First-principles data

Crystal  System  Method  Remark  Contribution of the assigned motion to the band [%]
clean, 2×1-reconstructed (001) face of silicon  band of the Si-C stretch of CH3 bonded to Si (mixed with the wag of SiH2 bonded to C and Ge; one mode per cell) at the reacting site after the step SiH3CH3(g) → SiH2CH3* + H* (at neighbouring atoms of two dimers in one row (bare Si and bare Ge)), 2.4 nm² cell  r²SCAN+rVV10  the product may have lower forms  78
pristine Mo(110) slab  band of the bend of CH bonded to two C and O (mixed with the C-C stretch of CH3 bonded to C; the lower in wavenumber of 2 such; one mode per cell) at the reacting site after the step AlMe2(OiPr) → AlMe(OiPr)* + Me*, 1.1 nm² cell  r²SCAN+rVV10  the product may have lower forms  57
clean AlN(10-10) slab  band of the rock of CH3 bonded to N (the higher in wavenumber of 2 such; 4 modes per cell) at the reacting site after the step Hf(NMe2)4 → Hf(NMe2)3* + NMe2*, 0.9 nm² cell  r²SCAN+rVV10  the product may have lower forms  72
hydroxylated m-ZrO2(001) (7.5 μ-OH per nm²)  band of the antisymmetric Zr-O stretch of O bonded to Hf and two Zr (mixed with the skeletal bend at Hf bonded to three Cl and three O; one mode per cell) at the reacting site after the step O-H* + HfCl4 → O-HfCl3* + HCl, 1.1 nm² cell  r²SCAN+rVV10  the product may have lower forms; less sure, as it couples to atoms that were held  37
hydroxylated m-HfO2(-111) surface (OH coverage: 2.3 nm⁻² terminal, 2.3 nm⁻² bridging)  band of the Hf-O stretch of OH bonded to two Hf (mixed with the bend of OH bonded to two Hf; 2 modes per cell) at the reacting site after the step O-H* + TaCl5 → O-TaCl4* + HCl, 1.3 nm² cell  r²SCAN+rVV10  the product may have lower forms; less sure, as it couples to atoms that were held  70
α-cristobalite SiO2(101) with 4.9 single silanols per nm²  band of the bend of CH bonded to two C and Ir (mixed with the twist of CH2 bonded to two C; the 3rd highest in wavenumber of 8 such; one mode per cell) at the reacting site after the step O-H* + Ir(EtCp)(cod) → O-Ir(cod)* + EtCpH (cod = 1,5-cyclooctadiene), 1.6 nm² cell  r²SCAN+rVV10  the product may have lower forms  41
(0001)-oriented α-Al2O3 with a hydroxylated surface (15.3 bridging OH sites/nm²)  band of the antisymmetric Mo-O stretch of O bonded to two Al and Mo (mixed with the skeletal bend at Al bonded to six O; 2 modes per cell) at the reacting site after the step O-H* + (O)2MoF4* → (O)3MoF3* + HF (earlier: MoF6 binds at O-H and loses F as HF, then the grafted group loses F as HF to another O-H), 1.4 nm² cell  r²SCAN+rVV10  the product may have lower forms; less sure, as it couples to atoms that were held  52
InGaZnO4 (amorphous, surface OH: 6.9 nm⁻²)  band of the bend of OH bonded to Ga (mixed with the bend of OH bonded to two Zn; the lower in wavenumber of 2 such; one mode per cell) at the reacting site before the step O-H* + O-AlCl2* → (O)2AlCl* + HCl (earlier: AlCl3 monomer binds at O-H and loses Cl as HCl), 1.2 nm² cell  r²SCAN+rVV10  one small patch, and a learned potential made the glass; other bonds also changed, which the equation doesn't show  62
bare GaN(10-10)  band of the torsion of CH3 bonded to N (mixed with the skeletal bend at Ga bonded to four N; motion of the slab's own bonds; one mode per cell) at the reacting site after the step SiMe3(NMe2) → SiMe3* + NMe2*, 1.0 nm² cell  r²SCAN+rVV10  the product may have lower forms; less sure, as it couples to atoms that were held  44
β-Si3N4(0001) covered with NH2 (6.0 nm⁻²) and NH (6.0 nm⁻²)  band of the wag of NH2 bonded to Hf and Si (the 3rd highest in wavenumber of 3 such; one mode per cell) at the reacting site before the step N-H* + N-HfCl3* → (N)2HfCl2* + HCl (earlier: HfCl4 binds at N-H and loses Cl as HCl), 1.5 nm² cell  r²SCAN+rVV10  less sure, as it couples to atoms that were held  78
otherwise clean Si0.75Ge0.25(001)-2×1  band of the bend of SiH bonded to Ge and two Si (mixed with the bend of SiH bonded to three Si; 2 modes per cell) at the reacting site before the step H* + H* → H2(g) (at the two atoms of one dimer (Si-H and Si-H)), 2.4 nm² cell  r²SCAN+rVV10  -  70
pristine Ir(111) slab  band of the scissor of CH2 bonded to C and Ir (mixed with the antisymmetric deformation of CH3 bonded to C; one mode per cell) at the reacting site before the step Et* + H* → C2H6 (earlier: C2H6 dissociates at a bond to H), 1.0 nm² cell  r²SCAN+rVV10  -  73